Relaxed structures from a DFT study of the reaction IrCl(CO)3* → Ir(CO)3* + Cl* on Si-terminated IrSi(011) (axes b < a < c) precovered with 10.2 H per nm²

They can include metastable forms and reference structures, such as a clean host or a free molecule. Learned potentials proposed many of the starting structures, and made any amorphous part.

A slab (H16Ir48Si48), relaxed in rev-vdW-DF2 with the first 48 atoms held:
112
Lattice="13.176 0 0 -5.5698 11.9409 0 0 0 25" pbc="T T F"
Si 6.923 2.416 6
Si -0.296 2.818 6
Si 2.237 5.401 6
Si 8.194 5.803 6
Si -2.449 8.386 6
Si 3.507 8.788 6
Si 6.04 11.371 6
Si -1.179 11.774 6
Ir 0.398 0.6 6.788
Ir 4.62 2.107 6.788
Ir 8.888 3.585 6.788
Ir -0.066 5.092 6.788
Ir 4.201 6.571 6.788
Ir 8.423 8.078 6.788
Ir -0.485 9.556 6.788
Ir 3.737 11.063 6.788
Ir 6.696 0.194 7.05
Ir 10.963 1.672 7.05
Ir 2.009 3.179 7.05
Ir 6.277 4.657 7.05
Ir -2.677 6.164 7.05
Ir 1.59 7.643 7.05
Ir 5.812 9.15 7.05
Ir -3.096 10.628 7.05
Si 2.703 0.961 7.837
Si 8.66 1.364 7.837
Si 11.193 3.947 7.837
Si 3.973 4.349 7.837
Si 6.506 6.932 7.837
Si -0.713 7.334 7.837
Si 1.82 9.917 7.837
Si 7.777 10.319 7.837
Si 12.434 0.724 8.916
Si 5.215 1.126 8.916
Si 7.747 3.709 8.916
Si 0.528 4.111 8.916
Si 3.061 6.694 8.916
Si 9.018 7.096 8.916
Si -1.625 9.68 8.916
Si 4.331 10.082 8.916
Ir 10.131 0.415 9.704
Ir 1.222 1.894 9.704
Ir 5.444 3.401 9.704
Ir 9.712 4.879 9.704
Ir 0.758 6.386 9.704
Ir 5.025 7.864 9.704
Ir -3.929 9.371 9.704
Ir 0.339 10.849 9.704
Ir 7.495 1.462 9.903
Ir 11.776 2.938 9.922
Ir 2.811 4.47 9.882
Ir -1.877 7.442 9.912
Ir 2.405 8.905 9.911
Ir 7.109 5.954 9.981
Ir 6.637 10.471 9.982
Ir -2.243 11.934 9.985
Si 3.501 2.3 10.643
Si -1.19 5.232 10.647
Si -4.527 11.594 10.636
Si 9.481 2.625 10.657
Si 4.801 5.612 10.666
Si 7.297 8.259 10.65
Si 0.112 8.599 10.653
Si 2.625 11.196 10.655
Si -0.009 1.97 11.826
Si 5.987 2.321 11.848
Si 1.346 5.291 11.831
Si 8.513 4.881 11.865
Si 3.855 7.904 11.868
Si -3.41 8.292 11.86
Si -0.836 10.845 11.865
Si 5.084 11.304 11.872
Ir 2.046 3.065 12.438
Ir 6.705 0.112 12.509
Ir 10.912 1.649 12.542
Ir -2.716 6.089 12.522
Ir 1.569 7.598 12.55
Ir 5.79 9.091 12.545
Ir 4.058 1.077 12.643
Ir 8.28 2.635 12.635
Ir 6.211 4.567 12.565
Ir 3.595 5.636 12.638
Ir 7.785 7.04 12.644
Ir 3.16 10.115 12.634
Ir -3.147 10.538 12.574
Ir -0.639 4.174 12.656
Ir -1.081 8.607 12.654
Ir 7.357 11.58 12.652
Si 1.759 0.882 13.299
Si -0.385 6.407 13.319
Si 4.227 3.453 13.549
Si 8.039 9.392 13.547
Si 0.877 9.8 13.55
Si 8.969 0.435 13.551
Si 10.216 3.825 13.556
Si 5.531 6.8 13.574
H 6.569 0.305 14.09
H 11.146 1.585 14.121
H 6.519 4.452 14.13
H -2.896 6.247 14.102
H 1.953 7.489 14.106
H 5.543 9.294 14.114
H -2.865 10.392 14.142
H 13.049 0.046 14.226
H 4.434 1.283 14.197
H 8.071 7.168 14.223
H 9.061 0.389 15.046
H 4.327 3.381 15.04
H 10.119 3.91 15.048
H 8.166 9.318 15.032
H 0.791 9.879 15.043
H 5.4 6.904 15.061
